{"compound": "shorted metal-ferroelectric-metal structure of Pca2_1 HfO2(001) with W-terminated WN(0001) as top and bottom electrodes", "system": "8 cation layers thick, NiAs-type WN strained to match the film, single domain with abrupt interfaces, polarization relative to cubic fluorite, layers numbered along the polarization direction", "method": "r2SCAN+rVV10", "remark": "not checked against measurements; the electrode is strained by up to 6.7%", "PDOS of cation plane 1 at the Fermi level [per eV per cation]": 0.096, "PDOS of cation plane 2 at the Fermi level [per eV per cation]": 0.0069, "PDOS of cation plane 3 at the Fermi level [per eV per cation]": 0.00027, "PDOS of cation plane 4 at the Fermi level [per eV per cation]": 2.2e-05, "PDOS of cation plane 5 at the Fermi level [per eV per cation]": 3.2e-05, "PDOS of cation plane 6 at the Fermi level [per eV per cation]": 0.00034}
{"compound": "cubic cobalt aluminide", "space_group": "Pm-3m", "system": "shear displacement of 1/2[1-11] across the (110) slip plane, 3% compressive strain normal to the plane, including the work done against the constant normal stress", "method": "PBEsol on r2SCAN geometries", "remark": "not checked against measurements", "unstable stacking energy, atoms relaxed laterally as well as along the fault normal [mJ/m²]": 1541}
{"compound": "isolated system of two neutral beryllium atoms", "system": "lowest state found, E(AB) − E(A) − E(B)", "method": "scalar-relativistic Hartree-Fock", "remark": "not checked against measurements", "V(r = 2 Å) [eV]": -0.176, "V(r = 2.2 Å) [eV]": -0.343}
{"compound": "reaction Ni(iPr-dad)2(g) + 3 AlH3(N(CH3)3)(g) → NiAl3(s) + 4 CH3CH(CH3)NCH2(g) + 3 N(CH3)3(g) + 5/2 H2(g)", "system": "iPr-dad: 1,4-diisopropyl-1,4-diazabutadiene", "method": "RPBE//rev-vdW-DF2", "remark": "this method missed its lab check, putting depositions too far uphill", "reaction energy (electronic) [eV]": -2.73, "thermodynamic driving force as ΔG of reaction at 200 °C, each gas at 1 bar [eV]": -6.77, "thermodynamic driving force as ΔG of reaction at 300 °C, each gas at 1 bar [eV]": -7.60, "thermodynamic driving force as ΔG of reaction at 400 °C, each gas at 1 bar [eV]": -8.42}
{"compound": "OH⁻-mediated cleavage of the Si–O bond of SiF2-O in cyclic SiF2O(SiH2O), a molecular model of strained SiO2, in water", "system": "associative attack at 1 molar etchant, with 3 more water molecules included explicitly", "method": "LC-ωPBE-D3(BJ)/SMD//B3LYP-D4", "remark": "this method missed its lab check; the change with temperature is unreliable; rough, as its top isn't a saddle", "log10 of the Eyring rate constant per bond (s⁻¹) at 80 °C and 1 M etchant": 5.8}
{"compound": "GaFI → GaF + I (gas phase)", "method": "CCSD(T)//ωB97X-D3(BJ)", "remark": "not checked against measurements", "bond dissociation energy D_0 [eV]": 0.65}
{"compound": "glassy Ga2O3", "system": "Ga atom (neighbours O at 1.82, 1.84, 1.87 and 1.88 Å; nearest metal Ga at 2.91 Å; 4.51 Å from the defect) at an O vacancy (charge +1; the missing O was bonded to 4 Ga; nearest metals Ga at 1.7 Å, Ga at 2.1 Å, Ga at 2.2 Å, Ga at 2.3 Å and Ga at 3.3 Å)", "method": "r2SCAN meta-GGA", "remark": "a learned potential made the glass; this form is never the stable one in HSE06", "local s spin magnetization inside the PAW sphere [electrons]": 0.003, "p-orbital spin population in the atom's PAW sphere [electrons]": 0.004, "net spin of d character in the atom's projector augmented-wave sphere [electrons]": 0.002}
{"compound": "gaseous BCl3(C2H4)", "method": "PBE0-D3(BJ)", "total dipole moment [D]": 0.33, "HOMO energy, E_HOMO [eV]": -8.05, "computed H-L gap [eV]": 6.41, "ZPVE [kJ mol⁻¹]": 156.6, "S⦵(298 K) [J/(mol K)]": 407, "harmonic vibrational frequency of the most intense IR band [cm-1]": 970}
{"compound": "ClF3 adsorbed on Ge(100)-(2×1), with one Cl on each dimer atom", "system": "coverage 0.78 per nm², reacted: split into Cl (on Ge) and 3 × F (on Ge), 3 Cl-F bonds opened", "method": "rev-vdW-DF2//r2SCAN+rVV10", "remark": "not checked against measurements; other products may be lower", "reaction energy for chemisorption from the gas, with reaction at the surface (negative = exothermic) [eV]": -7.02}
{"compound": "a-InGaZnO4 (low density, 5.53 g/cc)", "system": "Zn atom (neighbours O at 1.94, 1.97, 2.04, 2.18 and 2.26 Å; nearest metal Zn at 2.81 Å; 4.53 Å from the defect) at an O vacancy (charge +1; the missing O was bonded to 1 In, 1 Ga and 1 Zn; nearest metals Ga at 1.9 Å, In at 2.1 Å, Zn at 2.7 Å, Zn at 2.8 Å and Zn at 3.4 Å)", "method": "HSE06 on r2SCAN geometries", "remark": "not checked against measurements; a learned potential made the glass; it may ionize in a larger cell; the isotropic part lacks core polarization; this form is never the stable one in HSE06", "isotropic HFCC of ⁶⁷Zn [MHz]": 23.7, "principal ⁶⁷Zn hyperfine coupling constant of smallest magnitude [MHz]": 22.7, "intermediate-magnitude principal value of the ⁶⁷Zn hyperfine tensor [MHz]": 23.0, "principal ⁶⁷Zn HFCC (largest in magnitude) [MHz]": 25.4}
{"compound": "V_O near an interface of HfO2/SiO2/Si(001)", "system": "1.6 Å into the amorphous HfO2 from interface 2, the first interface of SiO2 with HfO2, total charge +1, reaction: H in the O vacancy → the vacancy + H on a nearby anion", "method": "r2SCAN meta-GGA", "remark": "one path at one site in one model; an end point may not be fully relaxed; not checked against measurements", "activation barrier in the forward direction [eV]": 2.94, "E_a,rev [eV]": 0.61, "reaction energy [eV]": 2.34}
{"compound": "inward diffusion of O at the ferromagnetic Co(0001) surface", "system": "2.1 × 10¹⁴ O atoms/cm², migration from the most favorable site no deeper than 2.15 Å to the most favorable one 2.15–4.3 Å deep", "method": "r2SCAN+rVV10 + harmonic transition-state theory on rescaled rev-vdW-DF2 geometries and vibrations", "decadic logarithm of the 200 °C rate coefficient in s⁻¹": -5.3, "decadic logarithm of the 300 °C rate coefficient in s⁻¹": -2.2, "decadic logarithm of the 400 °C rate coefficient in s⁻¹": 0.1}
{"compound": "MoOI adsorbed on the (110) facet of Mo3Si with Si as the terminating layer", "method": "optB88-vdW//rev-vdW-DF2", "remark": "the same calculation in rev-vdW-DF2 missed its lab check", "adsorption energy, with more negative values meaning stronger binding [eV]": -5.38, "formation energy w.r.t. Mo(s) + HI(g) + H2O(g) + H2(g) [eV]": -2.23}
{"compound": "(-111) surface of β-ZrF4", "system": "reaction Zr* + 4 F* + Zn(C2H5)2(g) → Zr vacancy + ZrF3(C2H5)(g) + ZnF(C2H5)(g) at a top Zr atom (originally bonded to 6 F), simulation cell with a 1.80 nm² cross-section parallel to the surface", "method": "HSE06-D3(BJ)//r2SCAN+rVV10", "remark": "r2SCAN+rVV10 missed its lab check on which materials etch", "net reaction energy per atom removed [eV]": 3.53}
{"compound": "2H-WS2", "space_group": "P63/mmc", "system": "interstitial Ni", "method": "HSE06 hybrid DFT", "Ni–S nearest-neighbour bond length for charge +1 [Å]": 2.15}
{"compound": "gaseous MoOBr⁺", "system": "triplet, cation of: bromooxomolybdenum", "method": "ωB97X-D3(BJ)", "harmonic frequency 1 of 3 (lowest to highest) [cm-1]": 153, "harmonic frequency 2 of 3 (lowest to highest) [cm-1]": 353, "harmonic frequency 3 of 3 (lowest to highest) [cm-1]": 1165}
{"compound": "cubic rhodium", "space_group": "Fm-3m", "system": "interstitial oxygen (O_i), lowest-energy site, O coordinated by 4 Rh", "method": "r2SCAN meta-GGA", "remark": "rough, from a coarse k-mesh", "Ω_rel [Å³]": 12.1}
{"compound": "SiCH2CHCH2 on δ-Ni2Si(100), Ni-terminated, in the b < a < c axis setting", "method": "rev-vdW-DF2", "d(C_ads–Ni_surf), shortest [Å]": 2.05, "d(Si_ads–Ni_surf), shortest [Å]": 2.33, "shortest adsorbate-surface Si-Si bond length [Å]": 2.52, "d_max(C-H) within the adsorbate [Å]": 1.10, "maximum C–C bond distance in the adsorbate [Å]": 1.51, "C–Si bond length in the adsorbate [Å]": 1.95}
{"compound": "the aqueous cleavage of the Ge-Ge bond of Ge(GeH3)(OH)2-GeH3 (a cluster model of germanium) by water (helped by F⁻)", "system": "3 further explicit waters, etchant at 1 mol/L, direct path with no adduct", "method": "LC-ωPBE-D3(BJ)/SMD//B3LYP-D4", "remark": "this method missed its lab check; ωB97M-V's barriers for Ge and SiGe are far above those from measured etch rates", "activation free energy at 25 °C (largest rise from the reactants or any earlier minimum) [kJ mol⁻¹]": 131.7, "log10 of the Eyring rate constant per bond (s⁻¹) at 25 °C and 1 M etchant": -10.3}
{"compound": "4H-silicon carbide", "system": "migration of the fluorine interstitial, path: the lowest for long-range travel within one plane, charge -1", "method": "HSE06 hybrid DFT", "remark": "a rival form or path lies close; not checked against measurements", "activation volume for migration (positive when the barrier increases with pressure) [Å³]": 5.0, "∂E_m/∂ε_biax in the (001) plane, tensile strain positive [meV/%]": 89, "lowest (signed) strain coefficient of the migration energy among orientations, under uniaxial tension along [100] [meV/%]": 31, "largest (most positive) strain coefficient of the migration energy among orientations, under uniaxial tension along [100] [meV/%]": 45}
{"compound": "α-cristobalite SiO2(101) surface with 4.9 NH2/nm²", "system": "band of the Si-N stretch of NH bonded to Hf and Si (mixed with the motion of the slab's own bonds; one mode per cell) at the reacting site after the step N-H* + HfCl4 → N-HfCl3* + HCl, cell covering 1.6 square nanometres", "method": "rev-vdW-DF2", "remark": "not checked against measurements; one of several forms of this termination; the product may have lower forms", "IR intensity per cell with the field normal to the surface [km/mol]": 130}
{"compound": "bare Cu(111) surface", "system": "reaction Ti(NMe2)4 → Ti(NMe2)3* + NMe2* (Ti(NMe2)4 = tetrakis(dimethylamido)titanium), cell footprint 0.88 nm²", "method": "r2SCAN+rVV10", "remark": "this method missed its lab check on barriers; crowded by its periodic images", "E_TS − E_IS, with the adsorbed state as initial state (IS) [eV]": 0.68, "TS energy relative to separated reactants [eV]": -0.85}
{"compound": "Rh5Ge3", "space_group": "Pbam", "system": "r2SCAN structure, axes c < a < b", "method": "HSE06 + Boltzmann transport with a constant mean free path", "remark": "not checked against measurements", "three-axis average of the transverse orbital MR at a field-mean free path product of 100 T nm [%]": 2.7, "three-axis average of the transverse orbital MR at a field-mean free path product of 1000 T nm [%]": 58, "longitudinal orbital magnetoresistance Δρ/ρ at Bℓ = 100 T nm, averaged over three axes [%]": 1.2, "longitudinal orbital magnetoresistance Δρ/ρ at Bℓ = 1000 T nm, averaged over three axes [%]": 24}
{"compound": "cubic calcium fluoride", "system": "fluorine-site oxygen next to fluorine-site oxygen (O_F–O_F), charge 0, atom: O with 1 O at 1.54 Å and 4 Ca at 2.26 to 2.66 Å, part of the defect", "method": "r2SCAN ΔSCF", "remark": "such values missed their lab check", "ΔE_B(O 1s) relative to O_F (q = -1) [eV]": 3.97, "initial-state contribution to the O 1s core-level shift relative to substitutional O on the F site in charge state -1 [eV]": 3.62, "core-hole screening contribution to the O 1s binding-energy shift with respect to substitutional O_F with charge -1 [eV]": 0.35}
{"compound": "CoCp2 adsorbed on Co/Si-terminated CoSi(100)", "method": "rev-vdW-DF2", "remark": "this method missed its lab check on binding energies", "harmonic ΔG_ads at 200 °C, 10 Pa [eV]": 0.02, "harmonic ΔG_ads at 300 °C, 10 Pa [eV]": 0.30, "harmonic ΔG_ads at 400 °C, 10 Pa [eV]": 0.59}
{"compound": "exchange reaction Co(CH2CHCH2)(CO)3(g) + SiH2Cl2(g) → CoH(CO)3(g) + SiHCl2CH2CHCH2(g)", "method": "transition-state theory with Eckart tunneling on PW6B95-D3(BJ)//ωB97X-D3(BJ)", "remark": "not checked against measurements; part of the path wasn't followed, so the barrier may be higher", "log10 k at 100 °C (high-pressure limit, k in cm³ molecule⁻¹ s⁻¹)": -30.0, "log10 k at 200 °C (high-pressure limit, k in cm³ molecule⁻¹ s⁻¹)": -26.8, "log10 k at 300 °C (high-pressure limit, k in cm³ molecule⁻¹ s⁻¹)": -24.8, "log10 k at 400 °C (high-pressure limit, k in cm³ molecule⁻¹ s⁻¹)": -23.3}
{"compound": "corundum (alumina)", "system": "oxygen-site nitrogen (N_O)", "method": "DD-RSH-CAM", "remark": "this method missed its lab check on levels", "zero-phonon energy for electron capture at a centre of charge 0 [eV]": 5.62, "reorganisation energy λ for electron capture by a centre of charge 0 [eV]": 1.60, "mean phonon energy of the q → q − 1 electron-capture transition with q = 0 [meV]": 82, "Huang–Rhys factor S (lower bound, electron capture, q = 0)": 19.6, "classical barrier height E_b for radiationless electron capture at defect charge 0 [eV]": 2.52, "emission peak energy for radiative electron capture in charge state 0 [eV]": 4.02}
{"compound": "reaction Ru(Me-amd)2(CO)2* + O* → Ru(Me-amd)2(CO)* + CO2* on Ru(10-15)", "system": "Me-amd: N,N'-dimethylacetamidinate", "method": "RPBE//rev-vdW-DF2", "remark": "only an estimate, as no saddle converged", "activation barrier with respect to the separately adsorbed reactants [eV]": 2.12}
{"compound": "amorphous ternary oxide containing gallium and zinc in a mole ratio of 2 to 1", "system": "Ga atom (neighbours O at 1.86, 1.87, 1.91 and 2.11 Å; nearest metal Ga at 2.65 Å; 4.86 Å from the defect) at an O vacancy holding one H (charge 0; as H on metal; the missing O was bonded to 2 Ga and 2 Zn; nearest metals Zn at 1.7 Å, Ga at 2.1 Å, Zn at 2.4 Å, Ga at 2.5 Å and Ga at 3.5 Å)", "method": "LAK on r2SCAN geometries", "remark": "a learned potential made the glass; this form is never the stable one in HSE06", "local s spin magnetization inside the PAW sphere [electrons]": 0.042, "p-orbital spin population in the atom's PAW sphere [electrons]": 0.030, "net spin of d character in the atom's projector augmented-wave sphere [electrons]": 0.013}
{"compound": "cubic carbon", "space_group": "Fd-3m", "system": "substitutional copper (Cu_C), charge q = 0, 2S = 3, n_def = 1×10²⁰ cm⁻³", "method": "r2SCAN + T-matrix and Boltzmann transport", "remark": "this method missed its lab check; leaves out scattering by the defect's spin or reorientation", "lattice thermal conductivity (LTC) at T = 200 K [W/mK]": 940, "lattice thermal conductivity (LTC) at T = 400 K [W/mK]": 515, "lattice thermal conductivity (LTC) at T = 600 K [W/mK]": 440}
{"compound": "polar orthorhombic (Pca21) ZrO2 with Yb on 6.25% of the cation sites and compensating vacancies on 1.56% of the O sites", "system": "stress-free, one quasi-random Zr30Yb2O63 cell", "method": "r2SCAN+rVV10", "one third of the trace of the static dielectric tensor at fixed strain": 25.0, "ε_11^S (static, a = long axis)": 21.0, "static dielectric tensor component ε_22 at constant strain": 26.1, "ε_c at fixed strain (static, polar axis)": 27.8}
{"compound": "V_O + F near the interface of a-HfO2 on a-In3GaZn2O8", "system": "at a depth of 1.2 Å in amorphous In3GaZn2O8 from interface 1", "method": "HISS", "remark": "one site in one model; not checked against measurements", "energy released on binding a free F atom, with the defect in charge state +1 both before and after [eV]": 5.79, "detachment energy of fluorine as a free atom when the Fermi level lies at the conduction band edge of amorphous In3GaZn2O8 [eV]": 4.79}